Simulation summary

MnFe3 [#194]
functional: SevenNet-l3i5 (machine-learned potential)
remark: without LO-TO splitting
highest zone-center phonon frequency: 233 cm-1

VS [Pnma]
functional: CHGNet 0.3.0 (machine-learned potential)
remark: without LO-TO splitting
highest zone-center phonon frequency: 418 cm-1